formula  symmetry  case  method  calculated Eg [eV]
Al2SbAs  P4/mmm, No. 123  -1.2% uniaxial strain along [110]  HSE06  0.00
RuIn2  Fddd, No. 70  at 3 GPa  HSE06  0.00